DFT results

* Ta2Mo3 in R-3m, neutral Ta antisite on the Mo site (next to 4 Mo and 4 Ta), 35-atom cell: DFT-HSE06 electronic density of states near the Fermi level (within about 0.4 eV) 0.419 states/eV per atom
* CoNi5Cu10 in Cmmm: DFT-r2SCAN net magnetization 0.18 μ_B/atom
* NbVNi6 in P-6m2: DFT (LDA) computed band gap E_g 0.00 eV
* TaMo3SSe7 in P3m1, neutral Mo vacancy (site 2 of 3), 36-atom cell: HSE06+D3(BJ) electronic density of states near the Fermi level (within about 0.4 eV) 0.321 states/eV per atom